DFT results

Within AM05, an In_Ge center in Sr₃Ga₃Ge₂TaO₁₄ (P321) (1 in 4) is found to have a calculated largest gap near E_F of 3.364 eV and a calculated electronic gap between occupied and empty levels of 0.000 eV.

Within PET-OMAD-S (machine-learned potential), a Sn_Ga center in MgPd₂Ga (P6₃/mmc) (1 in 8) is found to have a substitution energy of 0.3 eV.

Within r2SCAN+rVV10, a Br_S center (site 4 of 4) in Ta₂WVS₈ (P6̄m2) (1 in 24) is found to have an electronic DOS in a window of about ±0.4 eV centered on the Fermi energy of 0.420 states/eV per atom, a spin polarisation in the vicinity of the Fermi level of -10.72 % and a largest local spin magnetic moment μ_spin of 1.017 μB.

Within r²SCAN, the (001) surface of WPt12 (Im-3) (7.4 Å film) is found to have a mean NN distance of 2.606 angstrom, a film thickness t from the outermost nuclear positions of 6.062 angstrom and a shortest nearest-neighbor distance of 2.572 angstrom.

A neutral V_Nd center in NdPd₃S₄ (Pm3̄n) (32-atom cell, from the pure elements) was studied in GGA-PBEsol, where its E_form equals 5.9 eV.

The (110) surface of Ti3AlO (Cmcm) (5.8 Å film) was studied in HSE06 (remark: doubtful: it includes the strain energy of another functional's geometry), where its surface energy γ equals 2.1 J/m².

A slab model of the (112̄0) surface of Sr₂AsI (about 9 Å thick (on the ordered crystal's own axes), with P for the outermost As) was studied in BEEF-vdW, where its ionization potential (IP) equals 3.7 eV.

ordered Mg₀.₂₅Cd₀.₇₅S₀.₅Se₀.₅ (R3m) was studied in r²SCAN, where its calculated largest gap near E_F equals 1.371 eV and its calculated electronic gap between occupied and empty levels equals 1.371 eV.

Sr₃CaPt₂Pd (R3m) was studied in GGA-PBEsol, where its formation energy equals -0.6 eV atom⁻¹.

Within HSE06, an I_Te center (next to 1 Bi and 5 Sn) in Sn₄BiTe₅ (I4/m) (1 in 15) is found to have a substitution energy of 0.5 eV.

ScSH (112̄0) (P6̄m2) (8.7 Å film) was studied in r2SCAN+D3(BJ)-ATM, where its surface energy γ equals 1.5 J/m².

Ge substituting for N in ZnCN2 (C2) (1 in 16) was studied in r²SCAN, where its substitution energy equals 4.0 eV.